PBEsol run on MgAlB4 in P6/mmm, (11-20) surface, 9.1 Å film finished: density of states N(E) averaged over approximately EF ± 0.2 eV = 0.208 states/eV per atom
PBEsol run on Ti5Ni3(110) surface in P4/mmm, #123, 8.4 Å film finished: surface energy per unit area = 2.04 J m-2